Computed values

ordered Hf₀.₅Zr₀.₅O₂ [P-1], As interstitial, an ordered alloy; hybrid DFT (HSE06); distance from the As atom to its nearest neighbour, O (charge +5): 1.75 Å; distance from the As atom to its nearest neighbour, O (charge +3): 1.72 Å; distance from the As atom to its nearest neighbour, O (charge +1): 2.05 Å; distance from the As atom to its nearest neighbour, O (charge -1): 1.90 Å; distance from the As atom to its nearest neighbour, Zr (charge -3): 2.49 Å